Calculated properties

According to PBE0-D3(BJ)/SMD//B3LYP-D4 with no outer waters, the aqueous conversion of [ZrCl3(OH)(H2O)2] (distorted octahedral, singlet) to [ZrCl3(OH)(H2O)3] (capped trigonal prismatic, singlet) (balanced by liquid water) (remark: not checked against measurements) has a standard Gibbs energy change at 25 °C of 26.5 kJ/mol.

At the PBE0-D3(BJ)/SMD//B3LYP-D4 with no outer waters level, the aqueous conversion of [Ta(O2)2(OH)(H2O)3] (distorted dodecahedral, singlet, ligand bound by 4 O) to [Ta(HO2)(O2)(OH)2(H2O)] (pentagonal bipyramidal, singlet, ligand bound by 3 O and 1 OH, protonated at coordinated O) (balanced by liquid water; ligand, in any protonation state: peroxide) (remark: not checked against measurements) shows a standard Gibbs energy change at 25 °C of -4.1 kJ/mol.

According to LC-ωPBE-D3(BJ)/SMD//B3LYP-D4 with no outer waters, the aqueous conversion of [Cu(C3H10N2)(H2O)3]²⁺ (square pyramidal, doublet, ligand bound by 2 amine N) to [Cu(C3H10N2)(H2O)4]²⁺ (octahedral, doublet, ligand bound by 2 amine N) (balanced by liquid water; ligand, in any protonation state: 1,3-diaminopropane) (remark: not checked against measurements; a structure keeps a stray imaginary mode) has a standard Gibbs energy change at 25 °C of 4.9 kJ/mol.

According to r²SCAN-D4/SMD//B3LYP-D4 with no outer waters, the aqueous conversion of [Zn(C2H6O7P2)(H2O)4] (octahedral, singlet, ligand bound by 2 phosphoryl O, protonated at alcohol O and phosphoryl O ×2) to [Zn(C2H6O7P2)(H2O)3] (trigonal bipyramidal, singlet, ligand bound by 2 phosphoryl O, protonated at alcohol O and phosphoryl O ×2) (balanced by liquid water; ligand, in any protonation state: 1-hydroxyethane-1,1-diphosphonate) (remark: not checked against measurements) has a standard Gibbs energy change at 25 °C of 1.1 kJ/mol.

According to PBE0-D3(BJ)/SMD//B3LYP-D4 with no outer waters, the aqueous conversion of [Sr(NO3)(H2O)8]⁺ (capped square antiprismatic, singlet, ligand bound by 1 O) to [Sr(NO3)(H2O)7]⁺ (tricapped trigonal prismatic, singlet, ligand bound by 2 O) (balanced by liquid water; ligand, in any protonation state: nitrate) (remark: not checked against measurements) has a standard Gibbs energy change at 25 °C of -14.8 kJ/mol.

At the LC-ωPBE-D3(BJ)/SMD//B3LYP-D4 with no outer waters level, the aqueous conversion of [Pt(C3H2O4)(H2O)2] (square planar, singlet, ligand bound by 2 carboxyl O) to [Pt(C3H3O4)(OH)(H2O)2] (square planar, singlet, ligand bound by 1 carboxyl O, protonated at carboxyl O) (balanced by liquid water; ligand, in any protonation state: malonate) (remark: not checked against measurements; a structure keeps a stray imaginary mode) shows a standard Gibbs energy change at 25 °C of 35.2 kJ/mol.

According to LC-ωPBE-D3(BJ)/SMD//B3LYP-D4 with no outer waters, the aqueous conversion of [In(H2P2O7)(H2O)5]⁺ (octahedral, singlet, ligand bound by 1 phosphoryl O, protonated at phosphoryl O ×2) to [In(H2P2O7)(H2O)4]⁺ (octahedral, singlet, ligand bound by 2 phosphoryl O, protonated at phosphoryl O ×2) (balanced by liquid water; ligand, in any protonation state: pyrophosphate) (remark: not checked against measurements) has a standard Gibbs energy change at 25 °C of -9.0 kJ/mol.

At the PBE0-D3(BJ)/SMD//B3LYP-D4 with no outer waters level, the aqueous conversion of [Zn(C3H2O4)(H2O)4] (octahedral, singlet, ligand bound by 2 carboxyl O) to [Zn(C3H2O4)(H2O)5] (octahedral, singlet, ligand bound by 1 carboxyl O) (balanced by liquid water; ligand, in any protonation state: malonate) (remark: not checked against measurements) shows a standard Gibbs energy change at 25 °C of 26.2 kJ/mol.

According to ωB97M-V/SMD//B3LYP-D4 with no outer waters, the aqueous conversion of [MoO2F(OH)3]³⁻ (distorted octahedral, doublet) to [MoO3F(OH)]³⁻ (trigonal bipyramidal, doublet) (balanced by liquid water) (remark: not checked against measurements) has a standard Gibbs energy change at 25 °C of 21.3 kJ/mol.

According to r²SCAN-D4/SMD//B3LYP-D4 with no outer waters, the aqueous conversion of [Pb(C3H4N2)(H2O)4]²⁺ (roughly square pyramidal, singlet, ligand bound by 1 ring N, protonated at ring N) to [Pb(C3H4N2)(H2O)3]²⁺ (seesaw, singlet, ligand bound by 1 ring N, protonated at ring N) (balanced by liquid water; ligand, in any protonation state: pyrazole) (remark: not checked against measurements) has a standard Gibbs energy change at 25 °C of -4.6 kJ/mol.

According to LC-ωPBE-D3(BJ)/SMD//B3LYP-D4 with no outer waters, the aqueous conversion of [Ru(C5H8NO4)(OH)(H2O)3]⁺ (octahedral, doublet, ligand bound by 1 amine N and 1 carboxyl O, protonated at carboxyl O) to [Ru(C5H8NO4)(OH)(H2O)2]⁺ (octahedral, doublet, ligand bound by 1 amine N and 2 carboxyl O, protonated at carboxyl O) (balanced by liquid water; ligand, in any protonation state: L-glutamate) (remark: not checked against measurements) has a standard Gibbs energy change at 25 °C of 3.7 kJ/mol.

According to r²SCAN-D4/SMD//B3LYP-D4 with no outer waters, the aqueous conversion of [ZrCl(OH)4(H2O)]⁻ (distorted octahedral, singlet) to [ZrCl(OH)4]⁻ (trigonal bipyramidal, singlet) (any H2O consumed or released counted as liquid water) (remark: not checked against measurements) has a standard Gibbs energy change at 25 °C of 2.8 kJ/mol.

According to ωB97M-V/SMD//B3LYP-D4 with no outer waters, the aqueous conversion of [Hg(NH3)(OH)(H2O)2]⁺ (distorted seesaw, singlet) to [Hg(NH3)(OH)]⁺ (linear, singlet) (any H2O consumed or released counted as liquid water) (remark: not checked against measurements) has a standard Gibbs energy change at 25 °C of -7.7 kJ/mol.

According to LC-ωPBE-D3(BJ)/SMD//B3LYP-D4 with no outer waters, the aqueous conversion of [CrF3(OH)2(H2O)]²⁻ (octahedral, quartet) to [CrF3(OH)2]²⁻ (square pyramidal, quartet) (any H2O consumed or released counted as liquid water) (remark: not checked against measurements) has a standard Gibbs energy change at 25 °C of 13.8 kJ/mol.

According to ωB97M-V/SMD//B3LYP-D4 with no outer waters, the aqueous conversion of [Al(HO2)2(H2O)4]⁺ (octahedral, singlet, ligand bound by 2 O, protonated at O ×2) to [Al(HO2)2(H2O)3]⁺ (trigonal bipyramidal, singlet, ligand bound by 2 O, protonated at O ×2) (balanced by liquid water; ligand, in any protonation state: peroxide) (remark: not checked against measurements) has a standard Gibbs energy change at 25 °C of 16.9 kJ/mol.

At the LC-ωPBE-D3(BJ)/SMD//B3LYP-D4 with no outer waters level, the aqueous conversion of [Al(NO3)(OH)(H2O)4]⁺ (octahedral, singlet, ligand bound by 1 O) to [Al(NO3)(OH)(H2O)3]⁺ (octahedral, singlet, ligand bound by 2 O) (balanced by liquid water; ligand, in any protonation state: nitrate) (remark: not checked against measurements) shows a standard Gibbs energy change at 25 °C of 6.4 kJ/mol.

At the LC-ωPBE-D3(BJ)/SMD//B3LYP-D4 with no outer waters level, the aqueous conversion of [Si(OH)3(H2O)2]⁺ (trigonal bipyramidal, singlet) to [Si(OH)3(H2O)]⁺ (tetrahedral, singlet) (any H2O consumed or released counted as liquid water) (remark: not checked against measurements) shows a standard Gibbs energy change at 25 °C of 6.8 kJ/mol.

According to ωB97M-V/SMD//B3LYP-D4 with 12 explicit outer waters and a learned potential's vibrations, the aqueous conversion of [Ni(C2H3O2)(OH)(H2O)4] (octahedral, triplet, ligand bound by 1 carboxyl O) to [Ni(C2H3O2)(OH)(H2O)3] (octahedral, triplet, ligand bound by 2 carboxyl O) (balanced by liquid water; ligand, in any protonation state: acetate) (remark: not checked against measurements; unsure by about 10 kJ/mol) has a standard Gibbs energy change at 25 °C of 21.0 kJ/mol.

According to LC-ωPBE-D3(BJ)/SMD//B3LYP-D4 with no outer waters, the aqueous conversion of [TaF(OH)4(H2O)] (octahedral, singlet) to [TaOF(OH)2(H2O)2] (octahedral, singlet) (any H2O consumed or released counted as liquid water) (remark: not checked against measurements) has a standard Gibbs energy change at 25 °C of 9.6 kJ/mol.

At the ωB97M-V/SMD//B3LYP-D4 with no outer waters level, the aqueous conversion of [SnF(OH)(H2O)2] (seesaw, singlet) to [SnF(OH)(H2O)] (trigonal pyramidal, singlet) (any H2O consumed or released counted as liquid water) (remark: not checked against measurements) shows a standard Gibbs energy change at 25 °C of -7.0 kJ/mol.

According to LC-ωPBE-D3(BJ)/SMD//B3LYP-D4 with no outer waters, the aqueous conversion of [Fe(NH3)3(OH)(H2O)2]²⁺ (octahedral, sextet) to [Fe(NH3)3(OH)(H2O)]²⁺ (trigonal bipyramidal, sextet) (any H2O consumed or released counted as liquid water) (remark: not checked against measurements) has a standard Gibbs energy change at 25 °C of 8.5 kJ/mol.

At the PBE0-D3(BJ)/SMD//B3LYP-D4 with no outer waters level, the aqueous conversion of [Sc(C2H5O7P2)(OH)(H2O)3]⁻ (distorted octahedral, singlet, ligand bound by 2 phosphoryl O, protonated at alcohol O and phosphoryl O) to [Sc(C2H5O7P2)(OH)(H2O)2]⁻ (octahedral, singlet, ligand bound by 3 phosphoryl O, protonated at alcohol O and phosphoryl O) (balanced by liquid water; ligand, in any protonation state: 1-hydroxyethane-1,1-diphosphonate) (remark: not checked against measurements) shows a standard Gibbs energy change at 25 °C of 12.0 kJ/mol.

According to LC-ωPBE-D3(BJ)/SMD//B3LYP-D4 with no outer waters, the aqueous conversion of [Fe(C3H2O4)2(H2O)2]⁻ (octahedral, sextet, ligand bound by 4 carboxyl O) to [Fe(C3H2O4)2(H2O)3]⁻ (octahedral, sextet, ligand bound by 3 carboxyl O) (balanced by liquid water; ligand, in any protonation state: malonate) (remark: not checked against measurements) has a standard Gibbs energy change at 25 °C of 41.4 kJ/mol.

At the r²SCAN-D4/SMD//B3LYP-D4 with no outer waters level, the aqueous conversion of [Hf(C6H6O7)(H2O)5]²⁺ (dodecahedral, singlet, ligand bound by 1 alcohol OH and 2 carboxyl O, protonated at carboxyl O and coordinated alcohol O) to [Hf(C6H6O7)(H2O)6]²⁺ (dodecahedral, singlet, ligand bound by 1 alcohol O and 1 carboxyl O, protonated at carboxyl O ×2) (balanced by liquid water; ligand, in any protonation state: citrate) (remark: not checked against measurements) shows a standard Gibbs energy change at 25 °C of 25.5 kJ/mol.